{"formula": "Ba3YSb2O9", "sg": "P-3m1", "case": "neutral oxygen vacancy defect (Vac_O) (next to 2 Sb), 30-atom cell, chemical potentials of the pure elements", "xc": "GGA-PBEsol", "formation energy E_f [eV]": 3.0}
{"formula": "Fe3Co4Ga", "sg": "P4/mmm", "case": "neutral Ga-on-Fe antisite (site 3 of 3), 32-atom cell, from the pure elements", "xc": "r2SCAN+rVV10", "formation energy E_f [eV]": 0.3}
{"formula": "ordered PbZr0.5Ti0.5O3", "sg": "Cm", "case": "neutral lead vacancy defect (Vac_Pb) (5-fold site), 40-atom cell, chemical potentials of the pure elements", "xc": "MS2", "remark": "doubtful: it includes the strain energy of another functional's geometry", "formation energy E_f [eV]": 4.2}
{"formula": "La2OS2", "sg": "Ibam", "case": "neutral lanthanum interstitial (La_i), 30-atom cell, chemical potentials of the pure elements", "xc": "rVV10", "remark": "doubtful: it includes the strain energy of another functional's geometry", "formation energy E_f [eV]": 3.3}